Simulation summary

At the r2SCAN+rVV10 level, the (0001) surface of Bi2Ga2Se5 in P-3m1 shows a surface energy per unit area of 0.1 J/m^2.
At the r2SCAN level, Er$_4$Ba$_3$O$_9$(02$\bar{2}$7) surface in No. 155 shows a surface energy per unit area of 1.0 J/m^2.
At the r2SCAN level, B2 CoTi(111) surface in No. 221 shows a surface energy per unit area of 2.7 J/m^2.
At the r2SCAN level, AlAgCs$_2$Cl$_6$(100) surface in No. 225 shows a surface energy per unit area of 0.2 J/m^2.
At the r2SCAN level, the (113) surface of SrGa2S4 in Fddd shows a surface energy per unit area of 0.5 J/m^2.
According to r2SCAN, the (211) surface of V3Zn in Pm-3n has a surface energy per unit area of 2.2 J/m^2.
At the r2SCAN level, the (0001) surface of Hf5CuPb3 in P63/mcm shows a surface energy per unit area of 1.4 J/m^2.
According to r2SCAN, the (010) surface of Ga3BN4 in Cm has a surface energy per unit area of 1.4 J/m^2.
At the r2SCAN+rVV10 level, the (0001) surface of Au4InSb3 in P-6m2 shows a surface energy per unit area of 0.6 J/m^2.
According to r2SCAN, Zn$_3$Rh$_4$Sb(116) surface in No. 139 has a surface energy per unit area of 1.7 J/m^2.
According to r2SCAN, Sn$_3$Te$_2$Se(21$\bar{3}$2) surface in No. 164 (remark: perhaps lowered by a distortion) has a surface energy per unit area of 0.2 J/m^2.
At the r2SCAN+rVV10 level, alpha-V$_2$Zn$_3$O$_8$(110) surface shows a surface energy per unit area of 1.0 J/m^2.
At the r2SCAN level, Mg$_2$Si$_2$AsP$_3$(201) surface in No. 5 shows a surface energy per unit area of 0.9 J/m^2.
According to r2SCAN, Ruddlesden–Popper Ti$_2$Sr$_3$O$_7$(001) surface in No. 139 has a surface energy per unit area of 0.7 J/m^2.
At the r2SCAN level, GaMgF$_5$(130) surface in No. 20 shows a surface energy per unit area of 0.8 J/m^2.
According to r2SCAN+rVV10, ScSbTe$_3$(103) surface in No. 62 has a surface energy per unit area of 0.3 J/m^2.